First-principles data

As2BaCaZn (110) (Cmc2_1, orthorhombic) (film 16.7 angstroms in thickness) was studied in vdW-DF-C09, where its E_vac − E_VBM equals 2.43 eV. AuInSe2 (Fmm2) was studied in MACE-MPA-0+D3(BJ) (machine-learned potential), where its volume per atom equals 28.1 A^3/atom. Within DFT (LDA), a neutral Pd-on-Ge antisite in BaPd2Ge (P63/mmc) (32-atom cell) is found to have a N(E) within ~0.4 eV of EF of 0.529 states/eV per atom. Within hybrid DFT (HSE06), a v_Sn (q = 0) center in a sheet of MnS4Sn (cell size N_atoms = 36) is found to have a calculated largest energy gap near the Fermi level of 0.847 eV, a calculated electronic gap between occupied and empty levels of 0.847 eV, a cell spin magnetic moment of 18 Bohr magnetons and a largest on-site spin moment of 3.605 Bohr magnetons. A neutral Mg vacancy in MgAg2GeS4 (Pmn21) (32-atom cell) was studied in DFT (r2SCAN), where its mean radial displacement of the defect's first coordination shell (positive outward) equals -0.089 angstrom and its maximum displacement of a host atom from its unrelaxed position equals 0.265 angstrom. Within PET-OMAD-S (machine-learned potential), AlAs2Ga3P2 (P-1, triclinic) is found to have a mixing energy relative to Ga2PAs and Al2PAs in the P21/m structure of -5.222 meV per atom. The (110) surface of TiRu2Si (Fm-3m) (14.7 Å film) was studied in optB88-vdW, where its work function equals 4.60 eV. Within PBEsol+SOC, magnesium orthogermanate (I4_1/amd, tetragonal) is found to have a calculated largest energy gap near the Fermi level of 3.279 eV and a calculated electronic gap between occupied and empty levels of 3.279 eV. Experimentally, Mg2GeO4 (spinel, Fd-3m) has an optical gap of 5.1 eV (film, spectroscopic ellipsometry). Within DFT-PBEsol, MgSn4Te5 (R-3m, rhombohedral) is found to have a volume per atom of 30.2 A^3/atom. In2MgO6V (R3, rhombohedral) was studied in r2SCAN+D3(BJ)-ATM, where its largest on-site spin moment equals 0.890 Bohr magnetons. The (11-20) surface of caesium hexafluoroplatinate(IV) (P-3m1, trigonal) (film 9.3 angstroms in thickness) was studied in DFT (LDA), where its surface energy σ equals 0.49 J/m2. Within HISS, a slab model of the (311) surface of platinum dialuminide (about 7 Å thick, with indium in place of the outermost aluminum) is found to have a N(E) within ~0.2 eV of EF of 0.420 states/eV per atom. A Mg_Ag center (site 3 of 4) in Ag2Pt3 (P1, triclinic) (substitution level 1/12) was studied in DFT-PBEsol, where its N(E) within ~0.4 eV of EF equals 0.808 states/eV per atom. Within DFT (r2SCAN), FeHfIrTi (110) (F-43m, cubic) (film 8.8 angstroms in thickness) (remark: doubtful) is found to have a magnetic moment per atom of 0.15 Bohr magnetons per atom. Within optB88-vdW, CGe3Sn2 (11-20) (P3m1, trigonal) (film 5.9 angstroms in thickness) (remark: doubtful: it includes the strain energy of another functional's geometry) is found to have a surface energy σ of 0.59 J/m2. Within DFT-PBEsol, a Zr_Ti center in Ag2Cs2S4Ti (P4_2/mcm, tetragonal) (substitution level 1/4) is found to have an energy of substitution of -0.28 eV.